Calculated properties

ordered Hf₀.₂₅Zr₀.₇₅I₂ (space group R3m, #160) was studied in rVV10, where its harmonic mean of the directional hole effective masses equals 0.567 mₑ, its G_H equals 18.56 GPa, its Young's modulus (Voigt–Reuss–Hill average) equals 46.60 GPa, its c11 equals 86.68 GPa and its c12 equals 17.88 GPa.